Task: estimate the LC-ωPBE-D3(BJ)/SMD//B3LYP-D4 result for Si–O bond scission in aqueous SiH(GeH$_3$)$_2$-OH, a molecular model of SiGe, by H2O with the aid of H$_3$PO$_4$ (1 M etchant, 3 more waters treated explicitly, associative channel) (remark: this method missed its lab check; the change with temperature is unreliable).
Answer: lg(k/s⁻¹) per bond from Eyring theory at 80 °C and c(etchant) = 1 mol/L 1.9 and lg(k/s⁻¹) per bond from Eyring theory at 160 °C and c(etchant) = 1 mol/L 2.1